Computed values

Cu<sub>6</sub>NbO<sub>8</sub> [No. 225], neutral V<sub>Cu</sub>, 30-atom supercell, referenced to the pure elements by TM (remark: doubtful: it includes the strain energy of another functional's geometry) -> defect formation enthalpy ΔH<sub>f</sub> -0.39 eV